Formula	Space group	Case	Functional	Remark	Result
MnPd3Pt2	C2	-	PBEsol+SOC	not the ground state	theoretical band gap E_g 0.00 eV
YScZnIn	P42/mmc	-	HISS	-	average volume per atom 22.8 Å³ per atom
Al3NP2	P3m1	neutral P-on-Al antisite (site 2 of 6), 36-atom cell, from the pure elements	MS0	-	formation enthalpy 2.75 eV
Ta2NbMoB4	Amm2	-	BEEF-vdW	-	reflectance R at λ = 589 nm 53.39 %; index of refraction at 589 nm 3.151; extinction coefficient at 589 nm 3.132; index of refraction at 193 nm 1.955; extinction coefficient at 193 nm 2.486
SiO2	P1	neutral O vacancy (site 7 of 8), 24-atom cell, Si-rich	DFT (r2SCAN)	-	formation enthalpy 1.55 eV
Ba2AuO2Br	R-3m	neutral bromine monovacancy (V_{Br}), 24-atom simulation cell	mTASK	-	theoretical HOMO-LUMO energy gap ΔE_HL 1.972 eV
InAt3	C2/m	free-standing 2D crystal, 2L	rVV10	-	ionization potential 5.78 eV
VSn2(0001) surface	P6222	d_slab = 9.7 Å	DFT (r2SCAN)	doubtful	electron work function 4.25 eV
bismuth fluoride (BiF3)	P-3c1	(0001) surface, d_slab = 7.2 Å	PBEsol+D3	-	ionization potential 8.28 eV
Sc2ZrCoCu2Al3(010) surface	Amm2	d_slab = 11.3 Å	hybrid DFT (HSE06)	-	DOS near E_F (about ±0.2 eV) 0.496 states/eV per atom
TlTaF6	R-3	Cd substituting for Tl, 1 in 4	TASK	-	net magnetic moment of the simulation cell (spin only) 1 Bohr magnetons; max. atomic spin moment m_s 0.476 Bohr magnetons
MoCu(110) surface	P4/mmm	d_slab = 9.1 Å	DFT-LDA	-	DOS near E_F (about ±0.2 eV) 1.165 states/eV per atom